Simulation summary

formula	space group	case	functional	remark	island energy difference ΔE (A-type minus B-type steps) [meV]	A-step minus B-step island energy, normalised by the perimeter length in interatomic spacings [meV]
iridium (Ir)	Fm-3m	triangular 10-atom Ir islands on the (111) surface, unreconstructed, one layer high on the crystal's own sites, 6×6 cell, one bounded by A steps (square microfacets) and one by B steps (triangular microfacets)	RPBE on rescaled PBEsol geometries	not checked against measurements; includes the corners and the periodic images	868	64.7